Formula; Space group; Case; Method; Remark; Result
HfZrN₂; No. 187; [11̄00] axis strained uniaxially by -0.8%; PBEsol; doubtful; mean Fermi velocity 4.790 10⁵ m/s
Co2FeIn; Fm-3m; on the lattice of Co2FeAl; PBEsol; -; "mean Fermi velocity 5.373 10⁵ m/s; largest spin moment on one atom 2.672 μB"